Computed values

C8H6Se2 in P21/c was studied in rVV10 (remark: without LO-TO splitting), where its highest optical phonon frequency at Γ equals 3151 cm⁻¹. CuAsSe4 in I41md was studied in MS-B86bl, where its DOS within ~0.4 eV of EF equals 0.697 states/eV per atom. Within vdW-DF-cx, Br4 Cs2 F2 Pb1 in C2/m (remark: doubtful) is found to have a mh* (harmonic average over directions) of 1.110 mₑ. Within HSE06, Au3 Ca2 Ga1 in R-3m is found to have a lowest ω_opt(Γ) (< 0 if imaginary) of 37.54 cm⁻¹.